amorphous TiO2, point defect Pd(Ti) | HSE06 (remark: this method missed its lab check; a learned potential made the glass) | standard deviation over sites of the vertical charge transition level above the VBM, charge -1 to 0 0.32 eV | standard deviation over sites of the vertical charge transition level above the VBM, charge -1 to -2 0.28 eV | standard deviation over sites of the vertical charge transition level above the VBM, charge -2 to -1 0.42 eV | standard deviation over sites of the vertical charge transition level above the VBM, charge -3 to -2 0.32 eV
amorphous HfSiO4, Ni on Si's site | HSE06 (remark: this method missed its lab check; a learned potential made the glass; only 2 of 6 sites gave a value) | standard deviation over sites of the vertical charge transition level above the VBM, charge 0 to +1 0.01 eV